DFT results

CuAu-ordered Ga2SbAs (space group P-4m2), (112) surface by r2SCAN+rVV10 => E_surf 0.71 J/m²
orthorhombic O₅TiZn₃ (space group Pmn2₁, #31) by r2SCAN => atomic volume 11.0 Å³/atom
trigonal B₄Co₃MnNi₄ (space group P-3m1, #164) by r2SCAN => mass per unit volume 7.56 g/cc, energy relative to the most stable decomposition products 287 meV atom⁻¹, atomisation energy per atom 5.07 eV/atom, D(EF) 0.52 per eV per atom
LaHfCoSi (space group P21/m) by r2SCAN => net spin moment 0.23 μB/atom
orthorhombic Al₄B₁₄Ni₃Tc₇V₇ (space group Amm2, #38) by r2SCAN => G-modulus 175 GPa, modulus of elasticity 430 GPa
InGe3N3 (space group P-3) by r2SCAN => atomic volume 15.9 Å³/atom
tetragonal Sc₂Si (space group I4/mcm, #140) by r2SCAN => net spin moment 0.60 μB/atom
orthorhombic C₄FeTi₃ (space group Cmmm, #65) by r2SCAN => largest site-resolved magnetic moment 1.92 μ_B, Js 0.00 T, absolute value of the spin polarization at EF 0.00 %, energy gain of the FM state over the most stable alternative spin configuration -15 meV per magnetic atom